Relaxed structures from a DFT study of the aqueous cleavage of the Sc-O bond of Sc(OH)2(H2O)-OSc(OH)2(H2O) (a cluster model of Sc2O3) by OH⁻; 3 further explicit waters, hydrolysis

They can include metastable forms and fragments. Learned potentials proposed many of the starting structures.

The products' complex (15 H, 11 O and 2 Sc atoms, charge -1, singlet), relaxed in B3LYP-D4 in a continuum of water:
28
pbc="F F F"
O -2.011 -0.508 0.737
Sc -0.352 -1.051 1.799
O -0.709 -3.011 2.096
O -0.862 -0.391 3.624
O 0.522 0.946 1.312
Sc -0.052 1.477 -2.355
O -1.832 0.256 -1.695
O 1.005 -0.266 -2.172
O 1.489 2.639 -2.933
O 0.638 -1.705 -0.096
O -0.411 2.432 -0.574
O -1.128 1.795 -4.026
O 1.828 -1.279 2.576
H -2.707 -0.01 1.188
H -0.815 -3.361 2.991
H -1.223 -0.995 4.287
H 0.48 -2.61 -0.398
H -1.914 -0.058 -0.719
H 1.942 -0.247 -2.413
H -0.727 2.301 -4.746
H 2.244 2.804 -2.351
H 0.793 -1.131 -0.937
H -0.022 3.312 -0.468
H 0.157 1.548 0.567
H -2.085 -0.499 -2.246
H 1.485 1.047 1.306
H 2.361 -1.951 2.123
H 1.904 -1.484 3.522
